Formula  Case  Functional  Remark  Initial-state ΔBE(Ga 1s) vs. the Ga mean in the defect-free film [eV]  Initial-state ΔBE(Ga 1s) vs. the same atom without the defect [eV]
InGaZnO4 (amorphous, low density, 4.75 g/cm³)  Ga atom (bonded to 4 O; 3.93 Å from the defect) at an O vacancy holding one H (charge -1; as H on metal; the missing O was bonded to 1 Ga and 2 Zn; nearest metals Ga at 1.8 Å, Zn at 2.3 Å, Zn at 2.7 Å, In at 3.1 Å and Ga at 3.8 Å)  r²SCAN  not checked against measurements; a learned potential made the glass; metals trap two of the electrons, and in HSE06 such forms are almost never as stable as charge +1; without the cell's charged background, about 0.2 eV higher per unit of positive charge; with the core hole its sign may differ  -0.44  0.10